First-principles data

With ωB97X-D3(BJ), we obtain for the gas-phase protolysis TaH3Cp2 + CH3CH2OH → TaH2(CH3CH2O)Cp2 + H2 a ΔS‡(298 K, 1 bar) relative to separated reactants on the singlet surface of -171.7 J/(mol K) and a ZPE correction to the singlet barrier height measured from the isolated reactants of -4.4 kJ/mol.
With harmonic transition-state theory on RPBE//rev-vdW-DF2, we obtain for Cl loss from adsorbed AlCl3 to give AlCl2* and Cl* on Al/Ir-terminated IrAl(110) with 3.9 atoms/nm² of predeposited Al (1.02 nm² cell) (remark: it may split as it lands; may be too fast, as any rise to the separated fragments isn't counted) a lg(k_fwd/s⁻¹) at 200 °C of 5.7, a lg(k_fwd/s⁻¹) at 300 °C of 6.9 and a lg(k_fwd/s⁻¹) at 400 °C of 7.8.
Calculations on Pca21-phase Hf0.5Zr0.5O2 with strontium on 3.12% of its cation sites, 1.56% of its O sites vacant to compensate and a further 3.12% vacant without compensation (stress-free, one quasi-random Zr16Hf15SrO61 cell, single domain, axis 1 the long one and 3 along the polarization as counted from fluorite) with DFT-r2SCAN (remark: not checked against measurements) yield a piezoelectric stress coefficient e33 of -1.12 C/m², a piezoelectric stress coefficient e31 of -1.15 C/m², a piezoelectric stress coefficient e32 of -1.30 C/m², a piezoelectric stress coefficient e15 of 0.01 C/m² and a piezoelectric stress coefficient e24 of 0.75 C/m².
Calculations on an In atom (bonded to 6 O; 2.88 Å from the defect) at interstitial H (charge +1; as a hydroxyl; nearest metals Ga at 2.3 Å, In at 2.4 Å, In at 2.6 Å, Ga at 2.7 Å and In at 2.9 Å) in amorphous In-Ga oxide (In:Ga = 1:2) with DFT-r2SCAN (remark: not checked against measurements; a learned potential made the glass; without the cell's charged background, about 0.2 eV higher per unit of positive charge; with the core hole its sign may differ) yield an In 1s binding energy shift in the initial-state approximation, relative to the In mean in the pristine film of -0.09 eV and an initial-state In 1s core-level binding energy shift relative to the same atom in the defect-free structure of 0.18 eV.
Calculations on Pd on Zr's site in amorphous ZrB2 (mean over sites) with PBEsol on r2SCAN geometries (remark: not checked against measurements; a learned potential made the glass; some hops differ from the host atom's; some hops end in hardly any well; sites were chosen for an easy hop of the host's atom) yield a ΔQ relative to Zr self-diffusion (ΔEm − Eb, vacancy mechanism, Eb > 0 for attraction) of -0.84 eV.
With DFT-r2SCAN, we obtain for an In atom (bonded to 5 O at 2.05 to 2.17 Å) in In-Ga-Zn oxide (amorphous, 1:3:6 metal atomic ratio) (defect-free, quenched sample 8) (remark: such values missed their lab check, which had only other elements; a learned potential made the glass) a C_Q(¹¹⁵In) of -149 MHz and an EFG asymmetry parameter η of 0.84.
With RPBE//rev-vdW-DF2, we obtain for the reaction Ti(N(CH3)2)2Cl* → Ti(N(CH3)2)2* + Cl* on Si/Ti-terminated Ti5Si3(0001) (remark: the program warned about an electronic state) an ETS − EIS, with the adsorbed reactant as initial state of 0.56 eV.
With DFT-HSE06, we obtain for Na on Dy's site in Dy2O3 (space group Ia-3) (on the 8a site with 6 O neighbours at a mean 2.28 Å) a shortest Na–O bond length, q = -2 of 2.42 Å and a displacement of Na from the lattice site in charge state -2 of 0.02 Å.
Calculations on the gas-phase protolysis VOCl3 + HCOOH → VO(HCOO)Cl2 + HCl with ωB97X-D3(BJ) yield a distance between the newly bonded H and Cl atoms in the second product of 1.28 Å and a Mayer's bond order for the new hydrogen-chlorine bond in the second-listed product of 0.99.
Calculations on the gas-phase reaction SiBr2(OH)2 + H2O → SiBr(OH)3 + HBr with transition-state theory with Eckart tunneling on PW6B95-D3(BJ)//ωB97X-D3(BJ) (remark: the same calculation in ωB97M-V missed its lab check on rates; part of the path wasn't followed, so the barrier may be higher) yield a log10 of the high-pressure-limit rate constant (cm³ molecule⁻¹ s⁻¹) at 100 °C of -21.9, a log10 of the high-pressure-limit rate constant (cm³ molecule⁻¹ s⁻¹) at 200 °C of -20.3, a log10 of the high-pressure-limit rate constant (cm³ molecule⁻¹ s⁻¹) at 300 °C of -19.3 and a log10 of the high-pressure-limit rate constant (cm³ molecule⁻¹ s⁻¹) at 400 °C of -18.5.
Calculations on the reaction Ru(cymene)(chd)* → Ru(cymene)* + chd* on Ru(0001) precovered with 5.0 O per nm² (1.59 nm² cell, chd: 1,3-cyclohexadiene, cymene: p-cymene) with harmonic transition-state theory on r2SCAN+rVV10//rev-vdW-DF2 (remark: the same calculation in rev-vdW-DF2 missed its lab check on clean surfaces' barriers; the barrier may be too high, as the path starts above the reactants' lowest state; the path may rise further; any barrier to entering the layer is left out; only an estimate, as no saddle converged; may be too fast, as any rise to the separated fragments isn't counted) yield a log10 of the reactive uptake coefficient at 300 °C, excluding site blocking by the layer of -1.2.
With PBEsol (partly with r2SCAN force constants) + T-matrix and Boltzmann transport, we obtain for P substituting for Zn (PZn) in zinc blende ZnSe (charge +1, no free-carrier scattering, 1e20 defects/cm³) (remark: the same calculation in r2SCAN missed its lab check on dopants that give free carriers; the defect's scattering is probably a little low; from a small supercell, whose images affect the defect strongly) a lattice contribution to thermal conductivity at 300 K including boundary scattering with Lb = 20 nm of 2.88 W/(m·K), a lattice contribution to thermal conductivity at 300 K including boundary scattering with Lb = 100 nm of 4.68 W/(m·K) and a lattice contribution to thermal conductivity at 300 K including boundary scattering with Lb = 1000 nm of 6.61 W/(m·K).
With binary-encounter-Bethe (BEB) theory on G0W0 levels//ωB97X-D3(BJ), we obtain for gaseous InCl(NH3) (name: amminechloroindium) (remark: not checked against measurements) a kiz (Maxwellian, Te = 2 eV) of 6.2e-16 m³/s, a kiz (Maxwellian, Te = 3 eV) of 4.1e-15 m³/s, a kiz (Maxwellian, Te = 5 eV) of 2.2e-14 m³/s and a kiz (Maxwellian, Te = 10 eV) of 9.7e-14 m³/s.
With r2SCAN+rVV10//rev-vdW-DF2, we obtain for the reaction Ru(chd)(CO)3* → Ru(CO)3* + chd* on Al-terminated RuAl(100) precovered with 4.3 C2H5 per nm² (1.61 nm² cell, chd: 1,3-cyclohexadiene) (remark: the same calculation in rev-vdW-DF2 missed its lab check on clean surfaces' barriers; the clean surface's value is doubtful; it binds differently on the clean surface) a transition-state energy relative to that on the clean surface, both referenced to the gas phase of 0.49 eV.
With DFT-r2SCAN, we obtain for a Zn atom (bonded to 4 O at 1.87 to 2.02 Å) in In-Ga-Zn oxide (amorphous, 1:2:1 metal atomic ratio) (defect-free, quenched sample 8) (remark: such values missed their lab check; a learned potential made the glass) a ⁶⁷Zn quadrupolar coupling constant C_Q of -22.4 MHz and an EFG asymmetry parameter η of 0.77.
With DFT-r2SCAN, we obtain for an O atom (bonded to 2 Ga and 1 Zn; 3.98 Å from the defect) at an O vacancy holding two H (charge +2; as one H on metal and a hydroxyl; the missing O was bonded to 1 Ga and 3 Zn; nearest metals Zn at 1.8 Å, Zn at 1.9 Å, Ga at 2.2 Å, Zn at 2.9 Å and Ga at 3.3 Å) in In-Ga-Zn oxide (amorphous, 1:3:2 metal atomic ratio) (remark: such values missed their lab check; a learned potential made the glass) an electric quadrupole coupling constant C_Q of the O-17 nucleus of 5.47 MHz and an EFG asymmetry parameter η of 0.28.